Simulation summary

We ran PET-OMat-S (machine-learned potential) on LiMn2Rh3 (space group #123) and found that its elastic constant C44 is 80.37 GPa, its Poisson's ratio (Hill average) is 0.301, its longitudinal speed of sound in a polycrystal is 5.086 km/s, its transverse speed of sound in a polycrystal is 2.715 km/s and its elastic Debye temperature is 382.0 K.
When Pb3Nb2ZrO9 (space group #164) is calculated with MACE-MPA-0 (machine-learned potential), the lowest optical phonon at the zone centre (negative if imaginary) is -76.38 cm⁻¹.
We ran SevenNet-l3i5 (machine-learned potential) on Ti2Co2Cu2InAl (space group P-4m2) and found that its volume is 14 Å³ per atom.
We ran PET-OMat-S (machine-learned potential) on Fe2Ru9Au (space group P4/mmm) (remark: without LO-TO splitting) and found that its highest zone-center phonon is 241 cm⁻¹.
When Tm3PbC (space group Pm-3m) is calculated with PBEsol, the density of states within about 0.2 eV of the Fermi level is 4.564 states/eV per atom, the spin polarisation near the Fermi level is -94.75 % and the largest spin moment on one atom is 1.473 μB.
When Rh4Zn3Sb (space group I4/mmm) is calculated with HSE06 (remark: doubtful: it includes the strain energy of another functional's geometry), the formation energy is -0.7 eV per atom.
When ZrTiS4 (space group P2/m) is calculated with optB88-vdW, the calculated smallest direct gap is 0.473 eV.
We ran GFN1-xTB (tight binding) on TiSnPt2S8 (space group #12) and found that its hole mass (harmonic mean over directions) is 0.664 m_e.